UAs2 in Pnma by DFT-HSE06 (remark: doubtful: it includes the strain energy of another functional's geometry) -> formation energy from the elements -1.05 eV/atom [expt.: UAs2 (P4/nmm): formation enthalpy = -252 kJ/mol, or -0.8706 eV/atom (298 K)]